DFT results

Calculations on hexagonal Cs2Na2Tc2O3(PO4)2 [P63/m] with HSE yield an E_form of -2.01 eV atom⁻¹.
With r²SCAN, we obtain for monoclinic Zr4C3 [P2/c] an E_form of -0.93 eV atom⁻¹.